First-principles data

| Crystal | System | Theory | Remark | Result |
|---|---|---|---|---|
| HCl-treated Si(111) (starting termination of one H per top Si, uptake of 5.2 HCl per nm²) | recoil ejection of H from the surface, kick along the outward normal to the H atom, which has 1 H-Si bond to the surface and lies 2.27 Å below the highest atom, 1.15 nm² cell at 0 K | HSE06 on r²SCAN geometries | the same calculation in r2SCAN missed its lab check on differences between elements' cohesive energies | frozen-atom removal energy (to take neutral H far away with every atom frozen) 3.68 eV |
| (110)-oriented molybdenum with 7.2 × 10¹⁴ bromine atoms/cm² added to its bare surface | recoil ejection of Br from the surface, kick along the outward normal to the Br atom, which has 3 Br-Mo bonds to the surface and is outermost, 0.84 nm² cell at 0 K | RPBE on r²SCAN geometries | the same calculation in r2SCAN missed its lab check on differences between elements' cohesive energies | frozen-atom removal energy (to take neutral Br far away with every atom frozen) 3.07 eV |
| (001)-oriented fluorinated monoclinic HfO<sub>2</sub> with 7.6 bridging F per nm² | recoil ejection of O from the surface, kick 25° from the outward normal at a random open azimuth to the O atom, which has 2 O-Hf bonds to the surface and lies 0.21 Å below the highest atom, 1.06 nm² cell at 0 K | DFT (r2SCAN) | not checked against measurements | frozen-atom removal energy (to take neutral O far away with every atom frozen) 9.79 eV |